Simulation summary

With r2SCAN meta-GGA, we obtain for an O atom (bonded to 2 In and 1 Ga; 3.18 Å from the defect) at interstitial H (charge -1; as a hydroxyl; nearest metals Zn at 2.2 Å, Ga at 2.2 Å, Ga at 2.6 Å, Zn at 2.8 Å and In at 3.1 Å) in amorphous InGaZnO4 (remark: such values missed their lab check; a learned potential made the glass; metals trap two of the electrons, and in HSE06 such forms are almost never as stable as charge +1; includes a lasting rearrangement of the glass) an electric quadrupole coupling constant C_Q of the O-17 nucleus of 5.30 MHz and an electric field gradient asymmetry parameter of 0.25.

With r²SCAN+rVV10, we obtain for the etch step (*NH)(*O)2SiF + HF(g) → (*NH)(*O)SiF2 + *OH (HF breaking the Si-O back bond; NH in place of one of the site's O neighbours) on α-cristobalite SiO2(101) surface with 4.9 single silanols/nm² (1.63 nm² cell) a ZPE(TS) − ZPE(adsorbed reactant) of -0.05 eV, a ZPE correction to the transition-state energy relative to the separated reactants of 0.03 eV, a zero-point energy term in the adsorption energy of the pre-reaction complex of 0.08 eV and a ΔZPE_rxn (separated reactants → product) of 0.10 eV.